Simulation summary

a 3-atom Co cluster on bare MgO(100) (lowest form found, unreacted with the surface) was studied in r2SCAN+rVV10 (remark: this method missed its lab check; the reference is hcp Co, though this method puts fcc lower), where its E_form per atom (vs. bulk metal) equals 2.53 eV.
Within PBEsol + Boltzmann transport with a constant relaxation time, La2B3Br (P-6m2, hexagonal) (cell and coordinates from the r²SCAN meta-GGA) (remark: the same calculation in r2SCAN missed its lab check on Hall coefficients for a constant mean free path; the mean Hall coefficient's sign depends on the scattering that is assumed) is found to have an ordinary low-field Hall coefficient RH for B ∥ a at 295 K (negative for electrons) of 1.86 ×10⁻¹⁰ m³/C, a RH (ordinary, B → 0, B ∥ c, T = 295 K, negative if electron-like) of 25.0 ×10⁻¹⁰ m³/C and a direction-averaged ordinary low-field Hall coefficient RH at 295 K (negative for electrons) of 9.57 ×10⁻¹⁰ m³/C.
RhCl2(ads) → RhCl(ads) + Cl(ads) on RhAl(110) with mixed Al/Rh termination was studied in rev-vdW-DF2 (remark: this method puts whole depositions too far uphill), where its reaction energy at infinite separation of the adsorbed species equals 0.22 eV.
W grown pseudomorphically on Ag(100) was studied in PBEsol (remark: the same calculation in r2SCAN+rVV10 missed its lab check on wetting), where its per-atom energy of deposited monolayer 1 relative to the unstrained bulk metal (negative if the film wets the substrate) equals 2.60 eV, its differential formation energy per atom of monolayer 2 (reference: unstrained bulk metal) equals 0.13 eV, its differential formation energy per atom of monolayer 3 (reference: unstrained bulk metal) equals 0.59 eV, its first-monolayer wetting energy per unit area relative to the bulk metal (negative = wetting) equals 5.08 J/m2, its adsorption energy per atom of the first monolayer, free-atom reference (positive = exothermic) equals 6.54 eV and its energy per atom to bury the first monolayer beneath the top substrate layer equals -0.89 eV.
atomic H adlayer on Al/Sc-terminated Al3Sc(111) (in-plane cell area 1.16 nm²) was studied in rev-vdW-DF2 (remark: not checked against measurements), where its adsorbate formation energy averaged over the layer, 0.9 nm⁻², with the chemical potential set by H2(g) equals -0.43 eV, its adsorbate formation energy averaged over the layer, 3.4 nm⁻², with the chemical potential set by H2(g) equals -0.40 eV, its adsorbate formation energy averaged over the layer, 6.9 nm⁻², with the chemical potential set by H2(g) equals -0.34 eV, its adsorbate formation energy averaged over the layer, 10.3 nm⁻², with the chemical potential set by H2(g) equals -0.27 eV, its adsorbate formation energy averaged over the layer, 13.8 nm⁻², with the chemical potential set by H2(g) equals -0.22 eV and its adsorbate formation energy averaged over the layer, 17.2 nm⁻², with the chemical potential set by H2(g) equals -0.11 eV.
Within scalar-relativistic r2SCAN, the carbon–cesium neutral-atom pair in isolation (lowest-lying state found, taken as positive with the positive pole at Cs) is found to have a dipole moment with the atoms 0.15 Å apart of 3.55 D, a dipole moment with the atoms 0.2 Å apart of 3.35 D, a dipole moment with the atoms 0.25 Å apart of 3.11 D, a dipole moment with the atoms 0.3 Å apart of 2.74 D, a dipole moment with the atoms 0.35 Å apart of 2.13 D and a dipole moment with the atoms 0.4 Å apart of 2.03 D.
A surface O atom (bonded to 3 Hf, and to Si of the adsorbate; 1.0 Å below the adsorbate-free surface's top heavy atom) beside reacted SiCl4 (split into Cl3Si (on Hf and O) and Cl (on Hf)) on HfO2(-111) (monoclinic, hydroxylated, 2.3 terminal OH nm⁻² + 2.3 bridging OH nm⁻²) (coverage 0.76 × 10¹⁴ cm⁻²) was studied in HSE06 ΔSCF on r2SCAN+rVV10 geometries (remark: its lab check passed, but had no case like this; other products may be lower), where its O 1s core-electron binding energy (CEBE) from the adsorbate-free substrate's vacuum level on a scale anchored to one measured line equals 536.20 eV and its O 1s binding energy shift relative to the substrate peak equals 1.01 eV.
the reaction Mo(N(CH3)2)(NH2)* → Mo(N(CH3)2)(NH)* + H* on Mo/N-terminated β-Mo2N(001) was studied in r2SCAN+rVV10//rev-vdW-DF2 (remark: the same calculation in rev-vdW-DF2 missed its lab check), where its activation barrier relative to the adsorbed reactant equals 1.25 eV.